- KLiZnTe2 (space group I-4m2): GGA-PBEsol (remark: without LO-TO splitting) top zone-centre optical mode 343 1/cm
- In2Al3P2As3 (space group Cm), neutral P vacancy (next to 2 Al and 2 In), 30-atom cell, from the pure elements: PET-OMat-S (machine-learned potential) E$_{form}$ 2.8 eV